Calculated properties

compound, case, method, remark, result
NO adsorbed on bare C54-TiSi2(001), "coverage 0.64 per nm², intact", RPBE, "not checked against measurements; the thin slab distorts; the surface is metastable, as it has a lower form; at best metastable, as a reacted form is lower in r2SCAN+rVV10", adsorption energy (negative if bound) -3.00 eV
"EtOH adsorbed on Si0.5Ge0.5(100), with OH on each dimer's Si and H on its Ge, on alternate sides of the row", "adsorbed as the whole molecule, 0.82 per square nanometre", r2SCAN+rVV10, not checked against measurements; one random arrangement of the alloy, adsorption energy (negative if bound) -0.75 eV
HO₂ adsorbed on hydroxylated α-cristobalite SiO₂(101) with 4.9 single Si–OH groups per nm², "adsorbed as the whole molecule, 0.61 per square nanometre", r2SCAN+rVV10, this method missed its lab check, adsorption energy (negative if bound) -0.76 eV
"SiH3(NMe2) adsorbed on Si(110), with one H on each top Si atom", "adsorbed as the whole molecule, 0.80 per square nanometre", HSE06-D3//r2SCAN+rVV10, not checked against measurements, adsorption energy (negative if bound) -0.43 eV
HNEt2 adsorbed on bare Mo(110), "coverage 0.89 per nm², intact", r2SCAN+rVV10, this method missed its lab check, adsorption energy (negative if bound) -1.49 eV
aniline adsorbed on bare α-Al2O3(0001), "adsorbed as the whole molecule, 0.73 per square nanometre", rev-vdW-DF2//r2SCAN+rVV10, -, adsorption energy (negative if bound) -1.99 eV
N₂* on Si-terminated NiSi₂(111), -, r2SCAN+rVV10//rev-vdW-DF2, the same calculation in rev-vdW-DF2 missed its lab check, adsorption energy E_ads (negative = bound) -0.10 eV; energy of formation from NH₃(g) and H₂(g) 1.89 eV
pyridine adsorbed on bare wurtzite ZnO(10-10), "adsorbed as the whole molecule, 0.75 per square nanometre", r2SCAN+rVV10, -, adsorption energy (negative if bound) -1.52 eV
"N₂O on hydroxylated m-HfO₂(-111) (2.3 terminal OH, 2.3 bridging OH, 2.3 H₂O per nm²)", "adsorbed as the whole molecule, 0.76 per square nanometre", HSE06-D3//r2SCAN+rVV10, not checked against measurements, adsorption energy (negative if bound) -0.47 eV
InCl₃ on an amorphous InGaZnO₄ film surface with [OH] = 6.9 nm⁻², "adsorbed as the whole molecule, 0.86 per square nanometre", r2SCAN+rVV10, "not checked against measurements; partly dissociated, with a bond stretched by over 18%; one small patch, and a learned potential made the glass; counts from the monomer, though the vapour can be largely dimers; the surface is metastable, as it has a lower form; a bond of the surface opens", adsorption energy (negative if bound) -2.97 eV
"AlMe2Cl adsorbed on bare tetragonal W2N(001), of the β-Mo2N type", "adsorbed as the whole molecule, 0.68 per square nanometre", r2SCAN+rVV10, "this method missed its lab check; counts from the monomer, though the vapour can be largely dimers; the surface is metastable, as it has a lower form", adsorption energy (negative if bound) -3.21 eV
ZnCl₂/Rh(111), -, RPBE//rev-vdW-DF2, "the same calculation in rev-vdW-DF2 missed its lab check; some starts fell apart, so it may be short-lived", "adsorption energy E_ads (negative = bound) -0.72 eV; E_f [reference phases: Zn(s), HCl(g), H₂(g)] -1.78 eV"
"trisilylamine adsorbed on bare cubic TaN(100), distorted", "adsorbed as the whole molecule, 0.65 per square nanometre", rev-vdW-DF2, "the same calculation in r2SCAN+rVV10 missed its lab check; the thin slab distorts; the surface is metastable, as it has a lower form; at best metastable, as a reacted form is lower in r2SCAN+rVV10; a bond of the surface opens", adsorption energy (negative if bound) -2.11 eV
fluorine atom bound to the bare ruthenium(10-10) surface, surface concentration 1.09E14 cm-2, vdW-DF2, the same calculation in r2SCAN+rVV10 missed its lab check, adsorption energy (negative if bound) -4.25 eV; binding energy relative to ½ F₂ (negative = more stable than ½ F₂) -3.34 eV
SiHCl₃ on the (0001) face of β-Si₃N₄ with surface densities of 6.0 nm⁻² F and 6.0 nm⁻² NH, "adsorbed as the whole molecule, 0.67 per square nanometre", ωB97M-V//r2SCAN+rVV10, not checked against measurements, adsorption energy (negative if bound) -0.50 eV
Zr(NMe2)4 adsorbed on bare Ta(110), "adsorbed as the whole molecule, 0.81 per square nanometre", vdW-DF2, the same calculation in r2SCAN+rVV10 missed its lab check, adsorption energy (negative if bound) -1.76 eV